DFT results

With PET-MAD-S 1.6 (machine-learned potential), we obtain for GaB4As5 (Cm) (remark: without LO-TO splitting) a highest-frequency Γ mode without LO–TO splitting of 661 1/cm.
Calculations on BaPdZnAl (R3m, no. 160) with DFT-PBEsol yield a lowest ω_opt(Γ) (< 0 if imaginary) of 59.19 1/cm, a basal-plane resistivity due to electron-phonon scattering at room temperature of 32.48 μΩ·cm, a phonon resistivity ρph parallel to c at room temperature of 153.2 μΩ·cm, an electron-phonon coupling constant λ of 0.951 and an electron mean free path at room temperature of 3.014 nm.
Calculations on AgGaSnO4 (I-4, no. 82) with DFT-PBEsol yield a mean atomic volume of 16.1 Å³ per atom.
Calculations on Zr3SeTe5 (P3m1, no. 156) (biaxial ε∥ = -0.8%, (0001) plane) with rVV10 yield a lowest ω_opt(Γ) (< 0 if imaginary) of 20.84 1/cm.